Calculated properties

According to ωB97M-V//ωB97X-D3(BJ), the gas-phase dissociation PH2Me → PHMe + H (remark: not checked against measurements) has a ΔE_diss(0 K) of 3.44 eV. At the B3LYP-D4/C-PCM level, the third transition state in the aqueous cleavage of the Si-O bond of SiF3-OSi(OH)3 (a cluster model of SiO2) by water (helped by H3PO4) (3 further explicit waters, etchant at 1 mol/L, associative path; at this point: 2 H transfers) shows a Si–O distance to the leaving group of 1.826 Å and an absolute value of the imaginary frequency of 521 cm-1. At the optB88-vdW//r2SCAN+rVV10 level, the reaction C6H13S* → C6H13* + S* at a full inhibitor layer of hexanethiol (bound by HexSH → C6H13S* + ½ H2; 6.1 per nm²) on bare W(110) surface (in-plane cell area 1.48 nm²) (remark: r2SCAN+rVV10 missed its lab check on layers' densities and losses; the reference surface relaxed to a lower form) shows an activation energy barrier of 0.49 eV. According to HSE06 ΔSCF on r2SCAN+rVV10 geometries, a C atom (bonded to 2 H, C and Al; C-C 1.53 Å, C-Al 1.99 Å; one of 2 alike) of intact adsorbed AlEt3 on bare Si(100) p(2×2) surface with tilted dimers (coverage 0.85 × 10¹⁴ cm⁻²) (remark: its lab check passed, but had no case like this; at best metastable, as a reacted form is lower) has a C 1s core-level binding energy (CLBE, from the surface's pre-adsorption vacuum level, aligned to one measured peak) of 287.90 eV. At the B2GP-PLYP-D3(BJ)//ωB97X-D3(BJ) level, gaseous HfCl2(OiPr) (name: dichloro(isopropoxo)hafnium) (remark: not checked against measurements) shows a VIE of 7.22 eV, an adiabatic ionization energy of 6.92 eV, an EA_v of 0.90 eV, an adiabatic electron affinity Eea of 0.93 eV and an E(neutral) − E(anion) at the anion's equilibrium geometry of 1.03 eV. According to PBEsol (partly with r2SCAN force constants) + T-matrix and Boltzmann transport, Cd substituting for Al in corundum (alumina) (-1 charge state, 1 × 10²⁰ defects per cm³, excluding scattering by free carriers, isotropic average) (remark: the same calculation in r2SCAN missed its lab check on dopants that give free carriers; may not be converged in the phonon mesh) has a LTC at 300 K with the defect modelled solely by its mass difference ΔM of 28.4 W m-1 K-1. At the rev-vdW-DF2//r2SCAN+rVV10 level, the reaction AsH3 → AsH2* + H* (with the H going to the surface's N or O, opening one of the surface's Si-N bonds) on amorphous Si2N2O surface model with NH2, OH and NH groups at respective areal densities of 1.7, 3.4 and 3.4 nm⁻² (in-plane cell area 1.18 nm²) (remark: not checked against measurements; its edge-sharing tetrahedra may be unusually reactive; one patch of a glass that a learned potential made; the slab has a lower form) shows a reaction energy from the separated reactants to the adsorbed products, with the surface annealed of -0.12 eV. At the r2SCAN+rVV10 level, tetrakis(dimethylamido)zirconium adsorbed on a full inhibitor layer of bis(dimethylamino)dimethylsilane (bound by SiMe2(NMe2)2 + H* → SiC4H12N* + C2H7N; 2.1 per nm²) on amorphous SiO2 surface with an OH density of 4.1 nm⁻² (in-plane cell area 1.45 nm²) (remark: one patch of a glass that a learned potential made; the slab has a lower form) shows a shortest H···H distance between the molecule and an inhibitor of 2.16 Å, a height of the precursor's Zr relative to the undisturbed layer's topmost non-H atom of 2.2 Å and a net Bader charge of the adsorbed molecule of 0.01 e. According to a mean-field microkinetic model on r2SCAN+rVV10//rev-vdW-DF2 (worse than guessing on published processes), the thermal Ir ALD recipe on Ir(111) with IrF6 dosed first and AlH3(N(CH3)3) second (doses: 10 Pa for 2 s then 100 Pa for 10 s, with 5 s purges) (remark: this model missed its lab check; no growth of Ir, with solid AlF3 favoured; that may be false, as this functional puts deposition too far uphill; the co-reactant alone keeps depositing its own metal) has a net areal density of Ir atoms added per cycle at 300 °C of 0.00 atoms/nm² and a net areal density of Ir atoms added per cycle at 400 °C of 0.00 atoms/nm². According to RPBE on rescaled r2SCAN geometries, an interstitial N atom in rhodium silicide in #62 (ground-state configuration, N adjacent to 3 Si and 1 Rh, for NH3 reacting to give dissolved N and free H2) (remark: not checked against measurements) has an energy of solution ΔE_sol (ZPE not included) of 3.18 eV and a ΔE_sol (with r2SCAN ZPE correction) of 2.79 eV. At the PBEsol + Boltzmann transport level, fcc Al(111) roughened by a two-layer-high mound of about one monolayer of its own atoms (A = 111 Å² per surface cell) (remark: the same calculation in r2SCAN missed its lab check) shows a drift-momentum loss fraction 1 − p on electron scattering (specular = 0) of 0.998 and an excess resistivity × film thickness per surface, thick-film limit of 8.91 μΩ cm nm. According to HSE06 on r2SCAN geometries, an H atom (neighbours Ga at 1.63 Å (which has 3 O), Zn at 1.73 Å (3 O); nearest O at 2.66 and 2.72 Å) at an O vacancy holding one H (charge +1; as H on metal; the missing O was bonded to 2 Ga and 1 Zn; nearest metals Ga at 1.7 Å, Zn at 1.8 Å, Ga at 2.8 Å, Zn at 3.4 Å and Ga at 3.7 Å) in a-InGaZnO4 (low density, 5.24 g/cc) (remark: such values missed their lab check, which had only other elements; a learned potential made the glass; the structure isn't a minimum in HSE06; includes a lasting rearrangement of the glass) has a nuclear quadrupole coupling constant C_Q of ²H of 0.097 MHz and an electric-field-gradient (EFG) asymmetry η of 0.08. According to ωB97M-V//PBE0-D3(BJ), gaseous CoF (remark: spin-contaminated) has a multiplicity of the most stable spin state of 3. At the ωB97X-D3(BJ) level, gaseous Fe(CO)4(OH2)⁻ (doublet, in loosely held pieces, anion of: aquatetracarbonyliron) shows a shortest Fe–C interatomic distance of 1.759 Å. At the ωB97X-D3(BJ) level, gaseous SOF2⁻ (doublet, anion of: thionyl fluoride) shows an energy of zero-point vibrations of 0.179 eV. According to optB88-vdW//rev-vdW-DF2, TiNCl adsorbed on N/Ti-terminated TiN(100) (remark: the same calculation in rev-vdW-DF2 missed its lab check) has a formation energy w.r.t. Ti(s) + HCl(g) + NH3(g) + H2(g) of -2.01 eV.